DFT results

## gaseous NF, name: nitrogen monofluoride
ωB97X-D3(BJ) results
Hirshfeld charge on the N atom: 0.00 e
Hirshfeld charge on the F atom: 0.00 e
Hirshfeld spin population on the N atom: 1.71
Hirshfeld spin population on the F atom: 0.29

## gaseous NHCl⁺, triplet, cation of: chlorohydridonitrogen
ωB97X-D3(BJ) results
remark: a ground state's spin is unsure
Hirshfeld charge on the N atom: 0.14 e
Hirshfeld charge on the H atom: 0.28 e
Hirshfeld charge on the Cl atom: 0.58 e
Hirshfeld spin population on the N atom: 1.21
Hirshfeld spin population on the H atom: 0.08
Hirshfeld spin population on the Cl atom: 0.71